Compound  Symmetry  System  Theory  Remark  Result
PtCuZn3  C2/c  (001) facet, 6.5 Å slab  r2SCAN  -  work function Φ 4.69 eV
AuTeSe  P2/c  neutral Au on the Se site (Au(Se)), 24-atom cell, μi = μi(pure element)  HSE06  doubtful: it includes the strain energy of another functional's geometry  formation energy 0.90 eV
SeO2  Pmc21  Bi on the Se site (Bi(Se)) (site 2 of 2), site fraction 1/8  MS0  doubtful: it includes the strain energy of another functional's geometry  energy of substitution -0.14 eV
Sr2HfPtO6  C2/m  neutral Pt on the Sr site (Pt(Sr)), 30-atom supercell  PBE0+SOC  -  calculated largest eigenvalue gap in the neighborhood of the Fermi level 2.886 eV; calculated HOMO-LUMO energy gap ΔEHL 2.886 eV
LaPdGe2Si  I4mm  (100) surface, 11.1 Å film  HSE12s  -  calculated electronic band gap 0.00 eV
SrCuGe  P4/nmm  Li on the Cu site (Li(Cu)), site fraction 1/8  PBEsol  -  energy of substitution -0.24 eV
Ta6WCo5  Immm  -  EAM (force field)  not the ground state  mean atomic volume 14.8 Å³/atom
CrNi4  I4/m  (001) facet, 3.4 Å slab  v2-sregTM  -  DOS within ~0.2 eV of EF 1.815 states/eV per atom; DOS spin polarization near EF -26.22 %; maximum local spin moment 3.587 μB
SrAg3Se3  R-3  Au on the Ag site (Au(Ag)), site fraction 1/12  PBEsol  -  DOS within ~0.4 eV of EF 0.635 states/eV per atom
RuIr3  Pm-3m  -  r2SCAN  -  DOS within ~0.2 eV of EF 0.904 states/eV per atom; mean magnitude of the group velocity on the Fermi surface 6.877 10⁵ m/s
half-Heusler TiPtGe  -  Te on the Ge site (Te(Ge)), doped with 25% tellurium  PBEsol  doubtful: the moment doesn't fit the electron count, so bands are partly filled on this k-mesh  calculated largest eigenvalue gap in the neighborhood of the Fermi level 0.490 eV; calculated HOMO-LUMO energy gap ΔEHL 0.000 eV
Zr3C2  R-3m  neutral C vacancy, 35-atom cell  r2SCAN  -  average outward breathing displacement of the defect's nearest neighbours 0.076 Å; maximum atomic displacement in the host lattice 0.085 Å
W3VS7Te  P1  Sb on the W site (Sb(W)) (next to 6 S), site fraction 1/6  HSEsol  -  DOS within ~0.4 eV of EF 0.152 states/eV per atom
ZrNiSi2  Cmcm  Co on the Ni site (Co(Ni)), site fraction 1/8  SOGGA  -  DOS within ~0.4 eV of EF 0.260 states/eV per atom
Fe5Ni3B4  Amm2  -  PBEsol  -  calculated electronic band gap 0.00 eV
Mg2Ir2Si  P4/mbm  (100) facet, 6.1 Å slab  r2SCAN  -  DOS within ~0.2 eV of EF 0.529 states/eV per atom